| compound | space group | measured | method | G [GPa] | elastic modulus (E) [GPa] | Poisson's ratio | ρ_calc [g/cc] | inverse volume compressibility [GPa] | universal anisotropy |
|---|---|---|---|---|---|---|---|---|---|
| pyrite-type NiS2 | Pa-3 | density 4.45 g/cm³ (vaesite, calculated from X-ray cell), bulk modulus 109 GPa (vaesite, isothermal, linear P-V fit to 4 GPa, static compression) | r2SCAN | 70.0 | 168 | 0.20 | 4.42 | 93.8 | 0.00 |
| Rh4Sn3Ge | #6 | - | r2SCAN | 50.8 | 136 | 0.34 | 9.73 | 133 | 1.9 |
| β-HgO2 | - | - | r2SCAN+rVV10 | 12.9 | 36.4 | 0.41 | 8.86 | 46.3 | 7.9 |
| Ca2As2O7 | P-1 | - | r2SCAN | 46.7 | 120 | 0.28 | 3.97 | 87.1 | 0.95 |